Computed values

| Crystal | Space group | System | Theory | Remark | Huang–Rhys factor for lattice relaxation after the charge-state change 0 → +1, evaluated in charge state +1 | ħΩ (charge +1, +1/0 configuration coordinate) [meV] | ħΩ (charge 0, +1/0 configuration coordinate) [meV] | Emission linewidth at 0 K for hole capture by the 0 charge state [eV] |
|---|---|---|---|---|---|---|---|---|
| alpha-quartz SiO2 | P3221 | Ge on Si's site next to interstitial Na, net spin 0 μB at charge +1 and 1 μB at charge 0, in a metastable form at charge +1 | HSE06 | one charge is never the lowest (negative U); one vibration describes it poorly; such values missed their lab check | 120 | 21 | 27 | 0.65 |